DFT results

Within RPBE//rev-vdW-DF2, the reaction 2 AlH3(N(CH3)3)(g) + 2 WOCl4(g) → W(s) + WO2Cl2(g) + 2 AlCl3(g) + 2 N(CH3)3(g) + 3 H2(g) (remark: this method missed its lab check, putting depositions too far uphill) is found to have an electronic energy of reaction of -4.74 eV, a free energy of reaction, ΔGr, at 200 °C and a partial pressure of 1 bar for each gas of -7.42 eV, a free energy of reaction, ΔGr, at 300 °C and a partial pressure of 1 bar for each gas of -7.94 eV and a free energy of reaction, ΔGr, at 400 °C and a partial pressure of 1 bar for each gas of -8.45 eV.